We ran r2SCAN+rVV10 on Ga3Bi5 [Pmna] and found that its crystal density is 9.00 g/cc, its ΔE vs. competing phases is 15 meV atom⁻¹, its energy of cohesion is 2.71 eV/atom and its DOS at the Fermi level is 0.15 per eV per atom.